Computed values

crystal  space group  system  method  remark  result
monoclinic Sr$_2$P$_2$O$_7$ (strontium pyrophosphate)  C2/m, #12  -  DD-RSH-CAM  -  calculated E$_g$ 9.31 eV
orthorhombic Ni$_2$Al  Cmc2$_1$, #36  -  r²SCAN+rVV10  -  mean atomic volume 11.5 Å3/atom
trigonal lithium hexafluorozirconate  -  -  r²SCAN  -  static ε$_r$ 9.1
A15 Ta$_3$Au  Pm$\bar{3}$n, #223  -0.5% strain applied along the [001] axis  HSE  without LO-TO splitting  top zone-centre optical mode 253 1/cm
cubic Zr$_3$In  Pm$\bar{3}$n, #223  -  r²SCAN  -  E$_f$ -0.29 eV/atom
Ge2ZnS2Te  P3m1  -  r²SCAN  doubtful: it relaxed to a cell whose proportions differ from the given one's by over 8%  E$_f$ -0.27 eV/atom
rhombohedral Lu$_2$RuNi$_3$  R$\bar{3}$m, #166  -  PET-OMat-S (machine-learned potential)  -  lowest q = 0 optical phonon frequency ν$_{opt}$ (minus sign if imaginary) 89.54 1/cm
calcite (calcium carbonate)  -  at 5 gigapascals  HSE  -  calculated lowest direct bandgap 7.327 eV
Pb2SnS2Te  P3m1  -  PET-MAD-S 1.6 (machine-learned potential)  -  mean atomic volume 28.7 Å3/atom
rhombohedral Sr$_3$VPO$_8$  R3m, #160  at 2.5 gigapascals  HSE  without LO-TO splitting  top zone-centre optical mode 1064 1/cm
trigonal CaLaPd$_2$As$_2$  P$\bar{3}$m1, #164  -  optB88-vdW  -  mean atomic volume 22.4 Å3/atom
tetragonal MgCdS$_2$  P4/mmm, #123  keeping the MgCdSe$_2$ lattice  HSE  -  lowest q = 0 optical phonon frequency ν$_{opt}$ (minus sign if imaginary) -43.22 1/cm
cubic Ca$_2$Rh  Fm$\bar{3}$m, #225  -  r²SCAN  -  density of states within about 0.2 eV of the Fermi energy 0.782 states/eV per atom; average electron speed at the Fermi level 3.992 10⁵ m/s; Hill-averaged shear modulus G$_H$ 15.90 GPa; aggregate Young's modulus Y (VRH) 42.46 GPa; stiffness matrix element C11 95.71 GPa; stiffness matrix element C12 16.43 GPa
rhombohedral Pt$_3$Sn$_2$Pb  R32, #155  -  r²SCAN+rVV10  -  density of states within about 0.4 eV of the Fermi energy 0.376 states/eV per atom
monoclinic BaSr$_2$CaTe$_4$  P2/m, #10  under biaxial strain of -0.5% in the (100) plane  r²SCAN+SOC  -  E$_{strain}$ 0.350 meV atom⁻¹; average in-plane normal stress (+ tensile, − compressive) -0.296 GPa
V4InZnC2  P-6m2  -  r²SCAN+D3(BJ)-ATM  -  density of states within about 0.2 eV of the Fermi energy 0.491 states/eV per atom
trigonal Ag$_2$InGaO$_4$  P$\bar{3}$m1, #164  -  HSE  -  calculated lowest direct bandgap 2.752 eV
trigonal V$_4$Ga$_2$CN  P$\bar{3}$m1, #164  -  SCAN+rVV10  doubtful: it includes the strain energy of another functional's geometry  E$_f$ -0.76 eV/atom
Ga5P4Sb  Imm2  -  r²SCAN+D4  doubtful  electron effective mass m* 0.30 m_0
rhombohedral Ba$_2$NF  R$\bar{3}$m, #166  -  DD-r²SCANH  -  calculated lowest direct bandgap 2.349 eV
monoclinic Si$_3$Ge  C2/m, #12  -  DFT-LDA  -  E$_f$ 0.02 eV/atom
tetragonal SrN$_2$ (strontium diazenide)  I4/mmm, #139  -  r²SCAN+rVV10  -  mean atomic volume 15.0 Å3/atom
orthorhombic Mg$_3$Ir$_2$Cu  Cmmm, #65  -  vdW-DF-cx  -  mean atomic volume 15.0 Å3/atom
orthorhombic Ti$_2$Nb$_2$C$_3$N  Cmmm, #65  -  GGA-PBEsol  -  mean atomic volume 10.4 Å3/atom
HgCdSSe  P63mc  -  Stillinger-Weber (force field)  without LO-TO splitting  top zone-centre optical mode 344 1/cm
monoclinic SrCaN$_4$  C2, #5  -1% strain applied along the [010] axis  r²SCAN  -  calculated E$_g$ 0.00 eV
W3MoS3Se5  P3m1  at 3 GPa  PET-MAD-S 1.6+D3(BJ) (machine-learned potential)  without LO-TO splitting  top zone-centre optical mode 421 1/cm
monoclinic Mg$_2$Cd$_2$STe$_3$  Cm, #8  at 0.5 gigapascals  TM  -  mean atomic volume 30.5 Å3/atom
orthorhombic Pd$_2$Al  Cmc2$_1$, #36  -  r²SCAN-L  -  calculated E$_g$ 0.00 eV
Hg4SSeTe2  I-42m  -  vdW-DF3-opt1  -  mean atomic volume 31.3 Å3/atom
tetragonal LiSr$_2$AgO$_4$  P4/mmm, #123  -1.5% strain applied along the [001] axis  AM05  -  E$_{strain}$ 1.595 meV atom⁻¹; tension-positive uniaxial stress -2.479 GPa
cubic LiNi$_2$Sb  Fm$\bar{3}$m, #225  -  RPA@r²SCAN  -  E$_f$ -0.31 eV/atom